1. TlTe (space group I4/mcm), r2SCAN structure: DFT-PBEsol (remark: without dispersion, so weakly bound layers or chains may lie too far apart) ρλ along the a axis at constant λ 107 ×10⁻¹⁶ Ω m², ρλ along the c axis at constant λ 26.2 ×10⁻¹⁶ Ω m², ratio λ/⟨σ⟩ of mean free path to direction-averaged conductivity (constant λ) 52.6 ×10⁻¹⁶ Ω m²
2. O_C in a stack of (001)-oriented m-HfO2 between (001)-oriented Ti3AlC electrodes, 2.1 Å inside the electrode from interface 1, at a site bonded to 6 Ti, 7.5×10¹³ per cm²: LAK (remark: one site in one model; not checked against measurements) formation energy at the electrode's Fermi level (against O2 molecules and graphite) -3.46 eV
3. amorphous Si36F8O68 representing fluorosilicate glass (SiOF) with 7 at.% F, one Ar atom, at one cell's lowest site, centred 3.13 Å from the nearest atom of the undisturbed glass, closest contact Ar to O 3.19 Å: r2SCAN+rVV10 (remark: not checked against measurements; the glass is a bond-switching model) incorporation energy E_inc (free-gas reference, negative means bound) -0.26 eV, zero-point energy (ZPE) contribution to the energy of solution 0.01 eV
4. amorphous indium zinc oxide with an atomic In:Zn ratio of 1:1, O atom (bonded to 1 In and 3 Zn; 2.53 Å from the defect) at an O vacancy holding two H (charge 0; as two H on metals; the missing O was bonded to 4 In; nearest metals In at 2.1 Å, In at 2.2 Å, In at 2.2 Å, In at 2.3 Å and Zn at 3.5 Å): LAK on r2SCAN geometries (remark: such values missed their lab check; a learned potential made the glass; the sign means little, as η is near 1) ¹⁷O quadrupole coupling C_Q (eQV_zz/h) 2.69 MHz
5. Hf0.5Zr0.5O2 with the monoclinic P21/c structure, Ga acceptors on 6.25% of the cation sublattice, O-site vacancies (1.56%) providing charge compensation, clamped to the polar phase's (001) plane at -3% biaxial strain, in its own lowest orientation, one quasi-random Hf15Zr15Ga2O63 cell: r2SCAN+rVV10 effective coordination of O atoms 3.3, mean interatomic distance from O to its bonded neighbors 2.095 Å
6. α-cristobalite SiO2(101) surface with 4.9 single silanol groups per nm², band of the antisymmetric C-H stretch of CH3 bonded to N (the higher in wavenumber of 2 such; 3 modes per cell) at the reacting site after the step O-H* + HfCp(NMe2)3 → O-Hf(C5H5)(NMe2)2* + HNMe2, 1.6 nm² cell: r2SCAN+rVV10 (remark: such values missed their lab check in r2SCAN+rVV10; the product may have lower forms) position of the band's lowest-lying mode in the harmonic approximation 3086 1/cm, ω_harm (highest mode of the band) 3109 1/cm, harmonic wavenumber for polarization perpendicular to the surface 3108 1/cm, harmonic vibrational wavenumber for polarisation in the surface plane 3097 1/cm
7. InGaZnO4 in the amorphous phase, metal atom (of those within 4 Å) whose 1s level changes most at an O vacancy (charge +2): DFT-r2SCAN (remark: such values missed their lab check; a learned potential made the glass; some sites include a lasting rearrangement of the glass) average magnitude of C_Q(⁷¹Ga) over 11 such Ga sites 31.6 MHz, smallest magnitude of the ⁷¹Ga quadrupole coupling constant C_Q over 11 sites where the metal is Ga 10.5 MHz, maximum absolute ⁷¹Ga quadrupolar coupling constant C_Q among 11 sites where that atom is Ga 66.3 MHz, 1σ variability of the ⁷¹Ga QCC magnitude (C_Q) among 11 Ga sites 21.2 MHz
8. β-Si3N4(0001) surface with 6.0 NH2 and 6.0 NH groups per nm², surface N atom (bonded to H and Si, and to Si of the adsorbate; donating an H bond to N; level with the adsorbate-free surface's top heavy atom) beside the adsorbed product of the step N-H* + SiH2Cl2 → N-SiH2Cl* + HCl, coverage 0.67 per nm²: PBEsol ΔSCF on r2SCAN+rVV10 geometries (remark: its lab check passed, but had no case like this; the product may have lower forms) binding energy Eb of the nitrogen 1s level with respect to the vacuum level of the surface without adsorbates (calibrated to one measured line) 401.72 eV, nitrogen 1s core-electron binding energy shift (ΔCEBE) from the same level in the substrate 1.17 eV